Calculated properties

| compound | symmetry | case | functional | remark | result |
|---|---|---|---|---|---|
| C | No. 227 | S-C pair (S_{C}–C_{i}), charge +1, spin 1/2, about C1 symmetry, nucleus: C with 4 C at 1.50 to 1.56 Å, 2.19 Å from the atom with the most spin | r2SCAN on HSE06 geometries | in a test radical the isotropic part was over 25% off the all-electron value | isotropic ¹³C hyperfine coupling constant 48.2 MHz; dipolar ¹³C hyperfine coupling constant T (A∥ = a_iso + 2T) 3.91 MHz |
| SiO2 on Si(001) (model 2) | - | Si atom (bonded to 1 O at 1.68 Å and 3 Si at 2.36 to 2.38 Å; 1.9 Å from the defect's centre; 2.6 Å into the Si from the interface) at a regular Si-Si bond with added Cl (charge 0; spin moment 1 μB; 1.0 Å into the Si from the interface) in a stack | HSE06 ΔSCF | atoms' shifts narrowly missed their lab check; one small model of the interface; the mean of any spin-split line; the named bond stays whole, and another breaks; the frozen core made Si's shifts 12% too large in test molecules | ΔEB(Si 2p) referenced to the mean EB inside the Si without the defect 1.11 eV |
| HfO2 | No. 29 | Al-vacancy pair (Al_{Hf}–V_{O}), charge +2, spin 1/2, on the O site with 4 Hf at a mean 2.18 Å, about C1 symmetry, nucleus: Hf with 7 O at 2.04 to 2.50 Å, 2.5 Å from the atom with the most spin | r2SCAN on HSE06 geometries | the electron may be partly the host's own | net spin within the atom's Voronoi cell -0.005 electrons |
| a single Nb adatom at a close-packed step of Ir(100) | - | - | transition-state theory on r2SCAN+rVV10 | this method missed its lab check on barriers | per-path rate constant for hopping along the foot of the step at 25 °C 0.00018 s⁻¹; per-path rate constant for hopping along the foot of the step at 100 °C 0.36 s⁻¹; per-path rate constant for hopping along the foot of the step at 250 °C 2100 s⁻¹; per-path rate constant for hopping along the foot of the step at 400 °C 250000 s⁻¹ |
| Ti2AlN | P63/mmc | Mg migration by the vacancy mechanism, on Al's site, paired with a vacancy of Al | DFT-r2SCAN | not checked against measurements; activation energies built on it missed their lab check | migration barrier within the (001) plane 0.82 eV; energy of the highest solute–vacancy exchange transition state above the lowest-energy solute–vacancy pair 0.77 eV |
| HfF4(-111) surface | - | reaction Hf* + F* + Sn(acac)2(g) → Hf(acac)* + SnF(acac)(g) at a top Hf atom (originally bonded to 6 F), 1.78 nm² cell | HSE06-D3(BJ)//r2SCAN+rVV10 | not checked against measurements | energy change on ligand uptake -1.09 eV |
| amorphous In-Ga-Zn-O (In:Ga:Zn = 1:1:4) | - | O atom (neighbours Ga at 1.85 Å (which has 4 O), Zn at 1.94 Å (4 O), In at 2.13 Å (3 O); 2.68 Å from the defect) at an O vacancy holding one H (charge -1; as H on metal; the missing O was bonded to 1 In and 2 Zn; nearest metals Zn at 1.6 Å, Zn at 1.8 Å, In at 1.8 Å, Zn at 2.8 Å and In at 2.9 Å) | HSE06 on r2SCAN geometries | such values missed their lab check; a learned potential made the glass; metals trap two of the electrons, and in HSE06 such forms are almost never as stable as charge +1 | C_Q(¹⁷O) 4.90 MHz; η (EFG) 0.84 |
| H-decorated V_Si near the HfO2/Si(001) interface | - | 3.1 Å into the Si from interface 1, the upper (001) face of Si against HfO2 | DFT-HSE06 | one site in one model; this method missed its lab check | isotropic 29Si hyperfine splitting constant of the atom bearing the most spin density, in the -2 charge state -455.7 MHz |
| plasma-free ALD of W metal on W(110) with WF6 and cyclohexa-1,3-diene | - | doses: 10 Pa for 2 s then 100 Pa for 10 s, with 5 s purges, chd: 1,3-cyclohexadiene | a mean-field microkinetic model on r2SCAN+rVV10//rev-vdW-DF2 (worse than guessing on published processes) | this model missed its lab check; no growth of W, with solid WC favoured; that may be false, as this functional puts deposition too far uphill | net W loading per cycle at T = 100 °C 0.00 atoms/nm²; net W loading per cycle at T = 200 °C 0.00 atoms/nm² |
| Si2N2O | Cmc21 | Ni on Si's site, charge +1, spin 5/2, about C1 symmetry, nucleus: Ni with 1 O at 1.75 Å and 3 N at 1.85 to 1.89 Å, part of the defect and with the most spin | PBEsol on HSE06 geometries | transition-metal guests' couplings missed their lab check; much of the isotropic part may be the PAW potential's error; the orbital term is left out, and may be large | A_iso(⁶¹Ni) 32.7 MHz |
| reaction of [TiO(H2O)5]²⁺ with C2H4O3 in water to give [Ti(C2H3O3)(OH)(H2O)4]²⁺ and H2O | - | ligand, in any protonation state: glycolate | ωB97M-V/SMD//B3LYP-D4 with 12 explicit outer waters | not checked against measurements, and ωB97M-V/SMD's mean absolute error on binding constants is 2.5 log units | log K at 25 °C 1.6; standard-state reaction Gibbs free energy (25 °C) -9.4 kJ mol⁻¹ |
| clean 4H-SiC(11-20) after uptake of 3.7 HCl/nm² | - | 1.07 nm² cell | HSE06//r2SCAN+rVV10 | r2SCAN+rVV10 missed its lab check on level shifts | valence band edge of the top half of the slab, referenced to the vacuum level -6.67 eV; LUMO level of the upper half of the slab relative to vacuum -4.00 eV |
| the reaction Mo(PhMe)2* → Mo(cyclo[C(CH2)CHCHCHCHCH])(PhMe)* + H* on Mo(110) precovered with 9.1 H per nm² | - | 1.75 nm² cell | harmonic transition-state theory on optB88-vdW//rev-vdW-DF2 | the same calculation in rev-vdW-DF2 missed its lab check on clean surfaces' barriers; any barrier to entering the layer is left out; may be too fast, as any rise to the separated fragments isn't counted | log10 of the reactive sticking coefficient at 300 °C, neglecting site blocking by the layer 0.0 |
| alpha-Al2O3 | R-3c | Ge on Al's site next to Ge on Al's site, in its lowest form at each charge | DFT-r2SCAN | the pair may not be bound; its two charges lie on unlike sites or axes; not checked against measurements | (+2/0) CTL above the VBM 4.27 eV; pressure coefficient of the (+2/0) transition level relative to the valence band maximum 27 meV/GPa; pressure dependence of the (+2/0) level depth below EC, d(EC − ET)/dP 23 meV/GPa |
| gaseous SbHCl2 | - | name: dichlorohydridoantimony | binary-encounter-Bethe (BEB) theory on G0W0 levels//ωB97X-D3(BJ) | not checked against measurements | electron-impact ionization rate constant (Maxwellian EEDF, Te = 2 eV) 3e-16 m³/s; electron-impact ionization rate constant (Maxwellian EEDF, Te = 3 eV) 2.7e-15 m³/s; electron-impact ionization rate constant (Maxwellian EEDF, Te = 5 eV) 1.8e-14 m³/s; electron-impact ionization rate constant (Maxwellian EEDF, Te = 10 eV) 9.1e-14 m³/s |
| Al3Ir | No. 194 | Na3As-type structure, in shear on (11-20) along [1-100], other stresses relaxed | RPBE | the same calculation in r2SCAN missed its lab check; the crystal gives way abruptly | τ_ideal (true shear stress, first peak) 5.49 GPa |
| GaN in the P63mc structure containing 6.1×10²⁰ tin impurities per cubic centimeter on 1.39% of the nitrogen lattice positions | - | periodic array of neutral dopants, at the undoped r2SCAN lattice, no spin-orbit coupling | LAK on r2SCAN geometries | not checked against measurements | computed mean energy of the majority-spin in-gap impurity band above the valence band maximum 1.23 eV; computed energy of the in-gap impurity band bottom in the majority-spin channel with respect to the valence band edge 1.14 eV; computed top of the majority-spin in-gap impurity band relative to the VBM 1.29 eV; fractional occupancy f of the majority-spin impurity band within the gap 100 %; fraction of the majority-spin in-gap impurity band localized on Sn 34 %; combined contribution of the sites adjacent to the Sn dopant to the spin-majority defect band in the gap 22 % |
| gas-phase dissociative electron attachment e⁻ + Hf(OMe)4(py) → Hf(OMe)3(py)⁻ (rearranged) + OCH3 | - | py: pyridine | PBE0-D3(BJ)//ωB97X-D3(BJ) | not checked against measurements | thermodynamic threshold energy at 0 K 3.26 eV |
| VN | No. 187 | single additional Ru atom, having taken the site of one V, which it pushed off | DFT-r2SCAN | - | q_Bader(Ru) 0.53 e; Ru magnetic moment 0 μB; defect relaxation volume 21.9 Å³; nearest Ru–N separation 1.95 Å; nearest Ru–V separation 2.13 Å |
| non-crystalline In-Zn oxide of metal composition In:Zn = 5:1 | - | H atom (neighbours In at 1.89 Å (which has 4 O), In at 1.98 Å (6 O); nearest O at 2.41 and 2.48 Å) at interstitial H (charge -1; as H on metal; nearest metals In at 1.9 Å, In at 2.0 Å, In at 2.9 Å, Zn at 3.1 Å and Zn at 3.4 Å) | LAK on r2SCAN geometries | such values missed their lab check, which had only other elements; a learned potential made the glass; usually not the lowest form at this charge | electric quadrupole coupling constant C_Q of the ²H nucleus 0.034 MHz; η (EFG) 0.81 |
| the aqueous conversion of [Pb(HPO4)(H2O)5] (pentagonal pyramidal, singlet, ligand bound by 1 phosphoryl O, protonated at phosphoryl O) to [Pb(HPO4)(H2O)3] (seesaw, singlet, ligand bound by 1 phosphoryl O, protonated at phosphoryl O) | - | balanced by liquid water; ligand, in any protonation state: phosphate | ωB97M-V/SMD//B3LYP-D4 with 12 explicit outer waters and a learned potential's vibrations | not checked against measurements; unsure by about 10 kJ/mol | standard Gibbs free energy change at 25 °C 8.0 kJ mol⁻¹ |
| wurtzite GaN | P63mc | Sc on Ga's site next to interstitial N, charge 0, spin 1/2, about C1 symmetry, nucleus: Sc with 5 N at 2.01 to 2.16 Å, part of the defect, 2.01 Å from the atom with the most spin | DFT-HSE06 | not checked against measurements | e²qQ/h of ⁴⁵Sc 23.1 MHz; quadrupole asymmetry parameter 0.78 |
| O vacancy with 2 H atoms added near the interface between amorphous SiO2 and β-Ga2O3(-201) | - | 1.0 Å into the β-Ga2O3 from interface 1 | DFT-r2SCAN | one site in one model; a metastable level in HSE06; the passivant doesn't stay bonded at the defect; the defect moves or rebonds away from this site; its depth differs with its charge; the same calculation in HSE06 missed its lab check | defect transition energy (+3/+2) measured upward from the top of the β-Ga2O3 valence band 0.66 eV |
| polar Pca2_1 Hf0.5Zr0.5O2(001) slab between the Ti faces of two TiN(111) electrodes shorted together | - | 8 cation planes thick, ordered alloy, rock-salt TiN strained to fit the film, abrupt single-domain model, polarization counted from cubic fluorite, with Ta in place of the metal of the electrode's first plane at its top interface, polarized toward the top interface | r2SCAN+rVV10 | not checked against measurements | zero-field Pz of the mid-film structure (cubic fluorite reference) 57.9 μC/cm2; electric displacement field (D) at the film midplane 58.9 μC/cm2; εzz at the film center (relative to bulk at the same in-plane lattice) -0.2 %; average out-of-plane polar cation–anion displacement in the bulk 0.29 Å |
| zinc-blende BP | - | substitutional Gd impurity at the B site | DD-RSH-CAM | - | shortest Gd–P separation, defect charge +1 2.46 Å; displacement of Gd from the lattice site in charge state +1 0.84 Å; shortest Gd–P separation, defect charge 0 2.50 Å; displacement of Gd from the lattice site in charge state 0 0.83 Å |
| the gas-phase ligand exchange Ti(CH3)Cl3 + AlCl3 → TiCl4 + Al(CH3)Cl2 | - | - | ωB97M-V//ωB97X-D3(BJ) | - | Eckart-barrier tunneling enhancement factor at the highest saddle point at 100 °C 1; Eckart-barrier tunneling enhancement factor at the highest saddle point at 200 °C 1; Eckart-barrier tunneling enhancement factor at the highest saddle point at 300 °C 1; Eckart-barrier tunneling enhancement factor at the highest saddle point at 400 °C 1 |
| β-Si3N4(0001) with surface densities of 6.0 nm⁻² for NH2 and 6.0 nm⁻² for NH | - | band of the rock of NH2 bonded to Si (mixed with the Si-N stretch of NH2 bonded to Si; motion of the slab's own bonds; the higher in wavenumber of 2 such; 5 modes per cell) at the reacting site before the step N-MoF5* + NH3 → N-MoF4(NH2)* + HF (earlier: MoF6 binds at N-H and loses F as HF; one surface proton had also moved), 1.5 nm² cell | r2SCAN+rVV10 | not checked against measurements | IR band intensity per simulation cell (electric field along the surface normal) 39 km/mol |
| aqueous conversion of [Sr(C4H4O6)(OH)(H2O)5]⁻ (distorted pentagonal bipyramidal, singlet, ligand bound by 1 carboxyl O, protonated at alcohol O ×2) to [Sr(C4H4O6)(OH)(H2O)3]⁻ (capped trigonal prismatic, singlet, ligand bound by 2 alcohol OH and 1 carboxyl O, protonated at coordinated alcohol O ×2) | - | balanced by liquid water; ligand, in any protonation state: L-tartrate | PBE0-D3(BJ)/SMD//B3LYP-D4 with no outer waters | not checked against measurements | standard Gibbs free energy change at 25 °C 0.3 kJ mol⁻¹ |
| Rh | No. 225 | (111) cleavage with Ta replacing Rh atoms at the fracture plane, 4.0 Ta per nm² or 1 per 4 primitive cells of the plane, neutral cell, cut between atomic planes 2.19 Å apart | DFT-r2SCAN | this method missed its lab check; r2SCAN probably overstates the clean faces' magnetism | relaxed ΔW_sep per Ta atom (bulk-to-surface E_seg, negative if embrittling) 0.49 eV; relative shift of the relaxed separation work from the pure-crystal value 6.9 % |
| FE Hf0.5Zr0.5O2(111) (Pca2_1) between (111)-oriented platinum plates with no voltage across them | - | 6 cation planes thick, ordered alloy, fcc Pt strained to fit the film, abrupt single-domain model, polarization counted from cubic fluorite, with 1/2 O removed and 1/2 N added for each outermost cation at its top interface, polarized toward the top interface | RPBE on r2SCAN+rVV10 geometries | the same calculation in HSE06 missed its lab check; an electrode reconstructed | electron injection barrier at the electrode from which the polarization points away 2.14 eV; n-type Schottky barrier with polarisation pointing towards the interface 1.97 eV; φBp at the interface where P points from the electrode into the film 2.00 eV; hole barrier height for polarization directed toward the interface 2.17 eV |
| hydroxylated rutile SnO2(110) with 4.7 terminal OH and 4.7 bridging OH per nm² | - | reaction O-H* + SnEt4 → O-SnEt3* + C2H6 (first ligand exchange), 1.29 nm² cell | r2SCAN+rVV10 | other bonds change too; sensitive to the slab's thickness | zero-point vibrational energy (ZPVE) correction to the barrier height, measured from the adsorbed state -0.13 eV; difference in zero-point energy between the transition state and the separated reactants -0.13 eV; change in zero-point energy from the separated reactants to the separated products 0.00 eV |
| AlOs | No. 221 | free-standing (111) nanofilm (thickness 0.78 nm), 9 atomic layers, both faces Al-terminated | DFT-r2SCAN | - | separation of atomic planes 1 and 2 from the top after relaxation 0.715 Å; separation of atomic planes 2 and 3 from the top after relaxation 0.786 Å; separation of atomic planes 3 and 4 from the top after relaxation 1.053 Å |